Computed values

Formula	System	Method	Remark	Impurity segregation energy at the preferred site with respect to an interstitial position in bulk Cu (negative = exothermic) [eV]
N atom at a Σ9 [11̄0] asymmetric tilt boundary with (111)/(1̄1̄5) boundary planes in fcc Cu	Γ = 1/1.00 atoms/nm²	RPBE	the same calculation in r2SCAN missed its lab check	-0.39